{"formula": "amorphous-phase Ta3N5", "case": "reaction Ta-N + H2O → Ta-OH + H-N of one molecule with one Ta-N bond, single representative site, initially r(Ta–N) = 2.17 Å, 7 N on the attacked Ta, 3 Ta on the leaving N, angles to the bond 98°/100°, final state (FS)", "xc": "r²SCAN+rVV10", "remark": "a learned potential made the glass; other bonds change too; the molecule falls apart with no barrier; the attacked bond doesn't fully break", "distance of the departing nitrogen atom from the attacked tantalum atom [Å]": 2.30, "Ta···O separation of the attacked centre and the guest molecule's O [Å]": 2.08, "O(molecule)–H(transferred) distance [Å]": 2.57, "distance between the leaving N and the transferred H [Å]": 1.03}